Calculated properties

According to PBEsol on r2SCAN+rVV10 geometries, the short-circuited VN/o-ZrO$_2$/VN heterostructure (polar Pca2_1 phase, V-terminated electrodes, all layers (111)-oriented) (6-cation-layer film, NaCl-type VN coherently strained to it, single domain, atomically abrupt interfaces, cubic fluorite as the polarization reference) (remark: not checked against measurements; the electrode is strained by up to 6.5%; an electrode reconstructed; the film became distorted at an interface) has an out-of-plane electric field E$_{film}$ (negative if opposed to the polarization P) of 1.8 MV/cm.
At the RPBE on r2SCAN+rVV10 geometries level, a short-circuited metal-ferroelectric-metal capacitor of P4mm BaTiO$_3$(001) with SrO-terminated SrMoO$_3$(001) as the metal (t$_{FE}$ = 17 cation layers, TiO$_2$-terminated, cubic perovskite SrMoO$_3$ strained to the FE lattice, sharp interfaces, single domain) (remark: not checked against measurements; carriers spilled into the film in r2SCAN+rVV10, so barriers and fields reflect a pinned band edge, not the interface) shows an out-of-plane electric field E$_{film}$ (negative if opposed to the polarization P) of -1.4 MV/cm.
According to TASK on r2SCAN+rVV10 geometries, the Pt(111)/wz-Al$_{0.67}$Sc$_{0.33}$N(0001)/Pt(111) heterostructure under short-circuit conditions (8 cation planes thick, ordered alloy with zigzag chains of the rarer cation, fcc Pt strained to fit the film, single domain, with 1 N added for each outermost cation at its top interface, polarized toward the top interface) (remark: not checked against measurements) has an out-of-plane electric field E$_{film}$ (negative if opposed to the polarization P) of -0.2 MV/cm.
At the r2SCAN+rVV10 level, a short-circuited metal-ferroelectric-metal capacitor of P4mm BaTiO$_3$(001) with RuO$_2$-terminated SrRuO$_3$(001) as the metal (17 cation planes thick, ending in BaO, cubic perovskite SrRuO3 strained to fit the film, abrupt single-domain model, with La in place of all the outermost cations at its top interface, polarized away from the top interface) (remark: not checked against measurements; sensitive to spin; a band edge is near the Fermi level in r2SCAN+rVV10, so carriers may spill into the film) shows an out-of-plane electric field E$_{film}$ (negative if opposed to the polarization P) of -0.7 MV/cm.
At the LDA on r2SCAN+rVV10 geometries level, a short-circuited Ru(0001)/Hf$_{0.5}$Zr$_{0.5}$O$_2$(111)/Ru(0001) capacitor with a polar Pca2_1 film (6 cation planes thick, ordered alloy, hcp Ru strained to fit the film, abrupt single-domain model, polarization counted from cubic fluorite, with Si in place of all the outermost cations at its top interface, polarized away from the top interface) (remark: not checked against measurements; the film became distorted at an interface) shows an out-of-plane electric field E$_{film}$ (negative if opposed to the polarization P) of 1.9 MV/cm.
At the PBEsol on r2SCAN+rVV10 geometries level, a shorted capacitor of wurtzite Al0.67Sc0.33N (0001) on Ti-ended TiN(111) and under Ru(0001) (8 cation planes thick, ordered alloy with zigzag chains of the rarer cation, rock-salt TiN and hcp Ru strained to fit the film, abrupt single-domain model, polarized toward the top interface) (remark: not checked against measurements; the bottom electrode is strained by up to 5.6%) shows an out-of-plane electric field E$_{film}$ (negative if opposed to the polarization P) of 4.9 MV/cm.
At the TASK on r2SCAN+rVV10 geometries level, a shorted capacitor of tetragonal (P4mm) PbTiO3 (001) between Pt(001) electrodes (17 cation planes thick, ending in PbO, fcc Pt strained to fit the film, abrupt single-domain model, with Sr in place of all the outermost cations at its top interface, polarized away from the top interface) (remark: not checked against measurements) shows an out-of-plane electric field E$_{film}$ (negative if opposed to the polarization P) of -2.7 MV/cm.
At the LDA on r2SCAN+rVV10 geometries level, a short-circuited W(110)/Hf$_{0.5}$Zr$_{0.5}$O$_2$(001)/W(110) capacitor with a polar Pca2_1 film (8-cation-layer ordered-alloy film, bcc-W electrodes strained to the film lattice, monodomain, sharp interfaces, P relative to cubic fluorite, topmost cation layer fully substituted with Al, 1/2 O vacancies at the top interface per cation in that layer, P pointing toward the top electrode) (remark: not checked against measurements) shows an out-of-plane electric field E$_{film}$ (negative if opposed to the polarization P) of -0.8 MV/cm.
According to PBEsol on r2SCAN+rVV10 geometries, the Al(111)/wz-Al$_{0.67}$Sc$_{0.33}$N(0001)/Al(111) heterostructure under short-circuit conditions (8 cation planes thick, ordered alloy with zigzag chains of the rarer cation, fcc Al strained to fit the film, abrupt single-domain model, with 1/3 O added for each outermost cation at its top interface, polarized away from the top interface) (remark: not checked against measurements; an electrode reconstructed) has an out-of-plane electric field E$_{film}$ (negative if opposed to the polarization P) of -4.7 MV/cm.
At the LDA on r2SCAN+rVV10 geometries level, a short-circuited Co(0001)/wurtzite Al$_{0.75}$Sc$_{0.25}$N(0001)/Co(0001) capacitor (t = 8 cation layers, cation-ordered alloy (minority species in zigzag chains), Co (hcp) lattice-matched to the film by straining the metal, abrupt monodomain model) (remark: not checked against measurements; an electrode reconstructed) shows an out-of-plane electric field E$_{film}$ (negative if opposed to the polarization P) of 1.4 MV/cm.
According to RPBE on r2SCAN+rVV10 geometries, an MFM capacitor at V = 0 (film: Pca21 HfO$_2$ (001), both electrodes: TiB$_2$ (0001) with B termination) (film: 8 cation layers, single domain, electrodes: AlB$_2$-type TiB$_2$ strained to film, interfaces: abrupt, polarization reference: cubic fluorite) (remark: not checked against measurements) has an out-of-plane electric field E$_{film}$ (negative if opposed to the polarization P) of 2.8 MV/cm.
According to PBEsol on r2SCAN+rVV10 geometries, a slab of hexagonal wurtzite GaN(0001) in contact on both sides with the Zr-terminated surface of short-circuited ZrB$_2$(0001) electrodes (8-cation-layer film, ZrB$_2$ electrodes (AlB$_2$ structure) strained to the film's lattice, monodomain, sharp interfaces) (remark: not checked against measurements; carriers spilled into the film in r2SCAN+rVV10, so barriers and fields reflect a pinned band edge, not the interface) has an out-of-plane electric field E$_{film}$ (negative if opposed to the polarization P) of 7.6 MV/cm.